First-principles data

Q: What does r2SCAN give for tetragonal LiRuTeO₆ (P4₂nm, no. 102)?
A: The mn* parallel to the (001) plane is 1.3 m_0 and the electron effective mass me* along the c direction is 3.0 m_0.

Q: What does r2SCAN give for RbSO3F (Pnma)?
A: The electron effective mass along a is 0.56 m_0, the electron effective mass me* along the c direction is 0.57 m_0 and the electron effective mass along [010] is 0.59 m_0.

Task: estimate the r2SCAN result for hexagonal LuAgO₂ (P6₃/mmc, no. 194).
Answer: mn* parallel to the (001) plane 0.83 m_0 and electron effective mass me* along the c direction 0.32 m_0

Q: What does r2SCAN give for CsNa2CuO2 (Pnnm)?
A: The electron effective mass along [010] is 0.48 m_0, the electron effective mass me* along the c direction is 0.86 m_0 and the electron effective mass along a is 1.1 m_0.